DFT results

Task: estimate the band alignment (HSE06, as a correction to r2SCAN+U+rVV10) result for the (010) surface of BiGaO3 (Pnma) (remark: about 1.0 eV more on a face of like energy).
Answer: HSE06 hole injection barrier from CdTe at the lowest-energy surface 0.10 eV and HSE06 limiting barrier height for carriers from CdTe 0.10 eV

Task: estimate the band alignment (HSE06, as a correction to r2SCAN+U+rVV10) result for orthorhombic FeBiO₃(100) surface (remark: about 0.4 eV less on a face of like energy).
Answer: HSE06 hole injection barrier from CdTe at the lowest-energy surface 0.65 eV and HSE06 limiting barrier height for carriers from CdTe 0.65 eV

Q: What does band alignment (HSE06, as a correction to r2SCAN+rVV10) give for VZrO₄(010) surface (P2/c) (remark: about 0.5 eV less on a face of like energy)?
A: The HSE06 hole injection barrier from CdTe at the lowest-energy surface is 1.68 eV.